Simulation summary

| compound | symmetry | case | theory | calculated band gap [eV] |
|---|---|---|---|---|
| BaV2PdO8 | P-3 | +1% biaxial strain in the (11-20) plane | HSE06 hybrid DFT | 3.33 |